Calculated properties

At the r²SCAN+rVV10 level, a 2D slab of BiTe2 [C2/m] (3 layers) shows a computed lowest direct band-gap energy E_dir of 0.692 eV.

According to HSE, the scheelite-type RbO4I (100) surface (9.0 Å film) (remark: doubtful: two programs disagree under PBEsol) has a computed lowest direct band-gap energy E_dir of 4.149 eV.